Simulation summary

compound & symmetry & theory & result \\
\hline
dhcp La & - & AM05 & spin moment of La 0.00 μB \\
C15 LaRu2 & #227 & optB86b-vdW & spin moment of La 0.00 μB; spin moment of Ru 0.00 μB \\
La5Si3 & #140 & vdW-DF2 & spin moment of La 0.00 μB \\
La5Ge3 & #193 & revTPSS & spin moment of La 0.00 μB \\